First-principles data

compound  symmetry  functional  calculated band gap E_g [eV]
Ca2AgHgAs2  P-6m2  r2SCAN-L  0.00